Simulation summary

Calculations on an O atom (bonded to 1 In, 1 Ga and 2 Zn; 2.88 Å from the defect) at an O vacancy holding two H (charge +2; as one H on metal and a hydroxyl; the missing O was bonded to 2 In, 1 Ga and 1 Zn; nearest metals Ga at 1.9 Å, Zn at 2.1 Å, In at 2.3 Å, In at 2.5 Å and Zn at 3.3 Å) in non-crystalline InGaZnO<sub>4</sub> formed by cooling at 3 kelvin per picosecond with HSE06 on r²SCAN geometries (remark: such values missed their lab check; a learned potential made the glass) yield a ¹⁷O quadrupole coupling constant (C_Q) of 1.97 MHz.